1. Bi2O3 (P4/nmm, no. 129), start: r²SCAN: GW (G0W0@r2SCAN) calculated band gap Eg 1.02 eV [expt.: Bi2O3 (phase not stated): band gap = 2.8 eV (300 K, direct)]
2. AgCr2As2S4 (P3m1, no. 156): r²SCAN density 4.75 g/cm³, energy above the lowest-energy combination of other phases 47 meV atom⁻¹, E_coh per atom 3.64 eV per atom, electronic DOS g(EF) 0.30 per eV per atom
3. ordered Ga0.5Al0.5SiCN (011) (Pm, no. 6): r²SCAN surface formation energy 2.46 J m⁻²
4. CaSiF6 (P4_2/mcm, no. 132): r²SCAN calculated band gap Eg 8.57 eV
5. La5Sn3Se (P6_3/mcm, no. 193): r2SCAN+rVV10 E_form -1.25 eV per atom
6. Ca2NiSi3 (Fmmm, no. 69): PBEsol E_form -0.60 eV per atom
7. PdF2 (I4/m, no. 87): r²SCAN E_form -1.35 eV per atom [expt.: PdF2 (phase not stated): formation enthalpy = -112 kcal/mol (298 K)]
8. Tb3Pd3Ga8 (Immm, no. 71): r²SCAN (remark: 4f moments left out) net magnetic moment μ 0.00 μB per atom